Al₄Ga₃TlI₁₆ (P2) / r2SCAN meta-GGA / volume 42.2 Å³ per atom
HgGe₅Si₂SbAs (P3m1) / r2SCAN meta-GGA / volume 25.3 Å³ per atom
Co₂BeO₄ (P6₃mc) / r2SCAN+U+rVV10 / volume 8.1 Å³ per atom
Al2B3 (R-3m) / r2SCAN meta-GGA / volume 9.3 Å³ per atom
Re₂PaGe (Fm3̄m) / DFT (PBEsol) / volume 17.2 Å³ per atom
GaGeP (P3m1) / r2SCAN meta-GGA / volume 21.1 Å³ per atom
HgSi₂O₅ (P2₁/c) / r2SCAN meta-GGA / volume 15.2 Å³ per atom
AlAg₂ (Cmcm) / r2SCAN+rVV10 / volume 16.2 Å³ per atom